Simulation summary

Task: estimate the r2SCAN+D3(BJ) result for Al on the Cd site (next to 4 Te) in Cd₄STe₃ (space group Pmm2) (substituted fraction x = 1/16).
Answer: ΔE_sub 0.84 eV

Task: estimate the optB88-vdW result for the (100) Pb₃Sn₂SSe₄ surface (space group I4/mmm) (t_film = 8.5 Å) (remark: doubtful: it includes the strain energy of another functional's geometry).
Answer: surface energy σ 0.37 J/m2

Q: What does SevenNet-l3i5+D3(BJ) (machine-learned potential) give for a neutral N vacancy (next to 2 Al and 2 Ga) in Ga₃Al₅N₄P₄ (space group Pm) (32-atom supercell, referenced to the pure elements) (remark: doubtful: it relaxed to a cell whose proportions differ from the given one's by over 8%)?
A: The formation energy is 2.55 eV.

Q: What does HSE06 give for Cl on the O site (site 2 of 3) in yavapaiite-type BaZrP₂O₈ (substituted fraction x = 1/32)?
A: The ΔE_sub is 4.63 eV.

Q: What does rev-vdW-DF2 give for neutral antisite Al on the Y sublattice (site 2 of 2) in Y₂Sc₃AlN₆ (space group Pm) (24-site supercell)?
A: The calculated largest energy gap near the Fermi level is 0.678 eV and the calculated HOMO-LUMO gap is 0.678 eV.

Task: estimate the HSE06 result for In substituting for Ge (3-fold site) in ZrGe2N4 (space group R3m) (1 in 8).
Answer: calculated largest energy gap near the Fermi level 2.264 eV, calculated HOMO-LUMO gap 0.000 eV, total magnetization of the cell 1 μ_B and largest on-site spin moment 0.156 μ_B

Task: estimate the r2SCAN result for a sheet of InSiS3.
Answer: hole effective mass (harmonic mean over directions) 3.167 m_e

Q: What does r2SCAN+rVV10 give for VMo₂ (space group C2/m)?
A: The V/N is 14.7 Å^3/atom.

Task: estimate the PBEsol result for Ag on the Hf site in rocksalt HfN (substituted fraction x = 1/27).
Answer: ΔE_sub 4.96 eV

Task: estimate the BLYP result for a neutral O interstitial in SnB2TiO6 (space group R-3) (40-atom cell, from the pure elements) (remark: doubtful: it includes the strain energy of another functional's geometry).
Answer: formation energy 1.28 eV

Task: estimate the LDA result for a 2D sheet of MoSSe (space group Pnnm) (thickness of 3 layers).
Answer: ionization energy 5.43 eV

Q: What does PBEsol give for the (100) surface of GaAs (space group P42/mnm) (10.4 Å film)?
A: The conduction band minimum below the vacuum level is 4.16 eV.
Measurements on GaAs (F-43m) find an electron affinity of 4 eV (single crystal, (100) face, photoemission yield spectroscopy).

Q: What does B3LYP give for Ta substituting for Sn in Cu2ZnSnS4 (space group I-42m) (1 in 4)?
A: The calculated largest energy gap near the Fermi level is 1.121 eV and the calculated HOMO-LUMO gap is 0.000 eV.

Task: estimate the rMS-RPBEl result for Sc on the Mo site in TaWMo₂Se₈ (space group Imm2) (substituted fraction x = 1/4) (remark: doubtful: the cells may differ in a second way, such as a distortion that only some of them made, so their differences needn't come from the stated change).
Answer: DOS within ~0.4 eV of EF 0.499 states/eV per atom

Task: estimate the HSE06 result for the (001) Sr₈N₄O surface (space group F4̄3m) (t_film = 10.8 Å).
Answer: vacuum work function 2.60 eV

Q: What does r2SCAN+D4 give for the (010) AgCd₂GaSe₄ surface (space group Cm) (t_film = 8.4 Å) (remark: doubtful: it includes the strain energy of another functional's geometry)?
A: The surface energy σ is 0.35 J/m2.

Task: estimate the r2SCAN+D3(BJ) result for NbVB (space group I4/mmm).
Answer: DOS within ~0.2 eV of EF 0.435 states/eV per atom

Task: estimate the r2SCAN result for the (101̄0) Y₃PTe₂ surface (space group P3̄m1) (t_film = 3.6 Å).
Answer: mean nearest-neighbor separation 2.875 Å, z_max − z_min of the slab's atomic positions 3.713 Å and min. internuclear distance 2.780 Å

Task: estimate the MS-PBEl result for Cd on the Cr site in TaCr₂ (space group Fd3̄m) (substituted fraction x = 1/16).
Answer: ΔE_sub 2.01 eV

Q: What does B3LYP give for Sc2TaNbO8 (space group Cm)?
A: The calculated band gap is 5.22 eV.

Q: What does r2SCAN+SOC give for the (100) surface of In2Ga3P5 (space group I-4m2) (5.9 Å film) (remark: doubtful: it includes the strain energy of another functional's geometry)?
A: The surface energy σ is 0.86 J/m2.

Q: What does PBEsol give for TiRu3Al2 (space group Cmmm)?
A: The E_form is -0.71 eV atom⁻¹.

Task: estimate the r2SCAN result for Zr₄PtAg (space group P4/mmm).
Answer: a-axis length 3.333 Å, lattice constant c 11.18 Å, mass per unit volume 8.931 g/cm3, mean nearest-neighbor separation 2.952 Å and min. internuclear distance 2.885 Å

Task: estimate the HSE12 result for In substituting for Ge in Na2GeHfSe4 (space group P2/m) (1 in 4).
Answer: calculated largest energy gap near the Fermi level 1.160 eV and calculated HOMO-LUMO gap 0.000 eV